| crystal | system | theory | remark | band-center energy of the second-lowest Ta d level in the majority-spin conduction band, referenced to the VBM [eV] | lower edge of the second-lowest majority-spin Ta d resonance in the conduction band relative to the valence band maximum [eV] | maximum energy of the second-lowest majority-spin Ta d level within the conduction band above the VBM [eV] | occupation of the second-lowest majority-spin Ta d level in the CB [%] | share on Ta of the second-lowest majority-spin Ta d level in the conduction band [%] |
|---|---|---|---|---|---|---|---|---|
| monoclinic β-Ga$_{2}$O$_{3}$ (C2/m) with 8.33% of the Ga atoms replaced by Ta (3.2×10²¹ cm⁻³) | periodic array of neutral dopants, site beside 6 O, at the undoped r2SCAN lattice, site symmetry m, no spin-orbit coupling | LAK on r2SCAN geometries | not checked against measurements; dopant states pin the Fermi level, so the carrier count is an estimate | 5.10 | 4.72 | 5.48 | 23 | 70 |